Li3CdIr4Rh4Al4 [#215] was studied in SevenNet-0 (machine-learned potential), where its incompressibility equals 192 GPa.

Within r2SCAN meta-GGA, GaAlBP3 [#8] is found to have an incompressibility of 106 GPa.

the beryllium mercury zinc telluride BeHg2ZnTe4 [#115] was studied in HSE06 hybrid DFT, where its incompressibility equals 47 GPa.

Within PET-OMAD-S (machine-learned potential), the magnesium mercury sulfide Mg2Hg3S5 [#119] is found to have an incompressibility of 57 GPa.

Within rVV10, HfReSe3Te [#156] is found to have an incompressibility of 37 GPa.

the calcium lanthanum oxide CaLa2O4 [#227] (fixed CaY2O4 cell) was studied in CAM-B3LYP, where its incompressibility equals 188 GPa.

Within PET-OMat-S (machine-learned potential), intermetallic Mn2FeSn3 [#65] is found to have an incompressibility of 75 GPa.

Within HSE06 hybrid DFT, Co3Mo2Al [P4/mmm] is found to have an incompressibility of 262 GPa.

HfZr2Pt2NiAl3 [#8] was studied in SevenNet-l3i5 (machine-learned potential), where its incompressibility equals 145 GPa.

the lithium magnesium oxide Li3MgO [#221] was studied in r2SCAN meta-GGA, where its incompressibility equals 37 GPa.

Within DFT (PBEsol), the indium aluminum phosphide InAl2P3 [#44] (fixed InAl2As3 cell) is found to have an incompressibility of 47 GPa.

CaTiS3 [Pm-3m] was studied in DFT (PBEsol), where its incompressibility equals 83 GPa.